Simulation summary

* Na2TmSbTe4 [#10]: r2SCAN+rVV10 electron mass parallel to the b-axis 0.14 m₀, effective electron mass at 3° to the a direction 0.28 m₀, effective mass of electrons at an angle of 3° to the normal of the ab plane 0.45 m₀
* C12H13ClN2O3 [#4]: r2SCAN+rVV10 electron mass parallel to the b-axis 6.4 m₀
* RbVO(PO4) [#19]: r2SCAN+U electron mass parallel to the b-axis 13 m₀, electron effective mass along c 18 m₀, me*[100] 21 m₀
* Sc3(SeO3)4F [P63]: r2SCAN in-plane electron effective mass m*ab 12 m₀, electron effective mass along c 8.3 m₀
* C16H18RuS2 [#2]: r2SCAN+rVV10 effective mass of electrons at an angle of 8° to the crystallographic c axis 1.9 m₀, electron effective mass at 16° from the normal to the ac plane 3.3 m₀, electron effective mass m* along a direction tilted 3° from the reciprocal axis a* 35 m₀
* Nb3OBr7 [#156]: r2SCAN+rVV10 in-plane electron effective mass m*ab 9.9 m₀, electron effective mass along c 2.9 m₀
* SnSeS [#31]: r2SCAN+rVV10 me*[100] 0.24 m₀, electron effective mass along c 0.48 m₀, electron mass parallel to the b-axis 0.49 m₀
* Ti3Sn2O10 [#35]: r2SCAN electron effective mass along c 0.90 m₀, electron mass parallel to the b-axis 0.95 m₀, me*[100] 2.5 m₀